At the r2SCAN+rVV10 level, the etch step (*O)3SiF + CHF3(g) → (*O)2SiF2 + *OCHF2 (CHF3 breaking the Si-O back bond) on non-crystalline SiO₂ bearing 4.1 fluorine atoms per nm² (at the Si that starts bonded to F at 1.56, O at 1.61, O at 1.62 and O at 1.64 Å, whose 1.64 Å bond breaks, 1.45 nm² cell) (remark: one patch of a glass that a learned potential made; one site of one small amorphous model; the surface is metastable, as it has a lower form; charges from the smooth valence density) shows a transition-state Bader charge q of the reacting oxygen atom of -1.55 e, a transition-state Bader charge q of the reacting silicon atom of 3.28 e, a transition-state Bader charge q of the reacting carbon atom of 1.71 e and a transition-state Bader charge q of the reacting fluorine atom of -0.82 e.
At the r²SCAN level, interstitial fluorine in amorphous indium gallium oxide (In:Ga = 3:1) (charge -1, as a fluoride ion, with F bonded to In at 2.06 Å, In at 2.17 Å) (remark: a learned potential made the glass) shows a highest defect-mode frequency in the harmonic, fixed-host approximation of 426 1/cm and a Bader effective charge of that F of -0.77 e.
According to PBEsol ΔSCF on r2SCAN geometries, a nitrogen-on-carbon substitution neighboring a silicon-on-carbon antisite in 4H-SiC (4H polytype, charge -1, on the C site with 4 Si at 1.89 Å and the C site with 4 Si at 1.88 to 1.90 Å, atom: N with 4 Si at 1.78 to 2.14 Å, part of the defect) (remark: such values missed their lab check) has a N 1s XPS chemical shift vs. N on the C site (q = +1) of -2.18 eV.
According to PBEsol on HSE06 geometries, interstitial Co in α-Al2O3 (space group R-3c) (charge +2, spin 3/2, about Ci symmetry) has a total spin-up minus spin-down population of the Al atoms of 0.01 electrons, a total spin-up minus spin-down population of the Co atoms of 2.42 electrons and a total spin-up minus spin-down population of the O atoms of 0.57 electrons.
At the r2SCAN-D4//ωB97X-D3(BJ) level, the complex of V(N(CH₃)₂)4 with CH₃ formed ahead of the gas-phase abstraction V(N(CH₃)₂)4 + CH₃ → V(CH₃NCH₂)(N(CH₃)₂)3 + CH₄ (triplet) (remark: not checked against measurements) shows a ΔH(298 K) relative to separated reactants of -4.4 kJ mol⁻¹.
At the optB86b-vdW on r2SCAN geometries level, Rh on Ni's site in Ni3Si (space group Pm-3m) (remark: not checked against measurements) shows a Rh impurity formation energy, referenced to bulk Rh and bulk Ni of 0.25 eV.
According to r2SCAN with a full core hole, an O atom (neighbours Ga at 1.85 Å (which has 5 O), Ga at 1.85 Å (4 O), Ga at 1.98 Å (5 O)) in a-In-Ga-O (cation ratio In:Ga = 1:2) (defect-free, quenched sample 2, 1 eV broadening, energy scale calibrated to ZnO's measured peak) (remark: such values missed their lab check; a learned potential made the glass) has an O K-edge absorption onset at a cross section of 0.25 Mb of 532.85 eV, a centre of gravity of the oxygen K-edge X-ray absorption spectrum over 528–548 eV of 538.73 eV, an O K-edge NEXAFS peak position (1st of 3) of 535.0 eV, an O K-edge photoabsorption peak location (no. 2 of 3) of 537.1 eV and an O K-edge XANES peak position (peak 3 of 3) of 540.5 eV.
At the r²SCAN level, a Ga atom (bonded to 4 O; 2.38 Å from the defect) at an O vacancy (charge +2; the missing O was bonded to 3 Ga; nearest metals Ga at 1.4 Å, Ga at 2.2 Å, Ga at 2.4 Å, Ga at 3.4 Å and Ga at 3.5 Å) in a-In-Ga-O (cation ratio In:Ga = 1:5) (remark: such values missed their lab check; a learned potential made the glass; the structure isn't a minimum in HSE06; includes a lasting rearrangement of the glass) shows a ⁷¹Ga quadrupole coupling constant (C_Q) of 35.3 MHz and an asymmetry parameter of the nuclear quadrupole interaction of 0.23.